According to r²SCAN+rVV10, BuSH adsorbed on bare Ir(111) (coverage 0.98 per nm², intact) has an adsorbate net charge from Bader analysis of 0.22 e and a work function shift upon adsorption of -1.24 eV. According to HSE06 on r²SCAN geometries, an In atom (bonded to 6 O; to 5 O without the defect; 3.48 Å from the defect) at interstitial H (charge -1; as H on metal; nearest metals In at 1.8 Å, In at 2.3 Å, Zn at 2.4 Å, Zn at 3.0 Å and Zn at 3.1 Å) in a-InGaZnO (In:Ga:Zn = 2:1:1) (remark: such values missed their lab check, which had only other elements; a learned potential made the glass; usually not the lowest form at this charge; the sign means little, as η is near 1) has a ¹¹⁵In nuclear quadrupole coupling constant (C_Q) of 130 MHz.